DFT results

At the LAK on r2SCAN geometries level, an O atom (bonded to 1 Ga and 2 Zn at 1.81 to 1.93 Å) in low-density a-InGaZnO4 model with ρ = 5.24 g·cm⁻³ (defect-free, melt-quenched sample 1) (remark: such values missed their lab check; a learned potential made the glass) shows a quadrupole coupling C_Q of ¹⁷O of 5.53 MHz.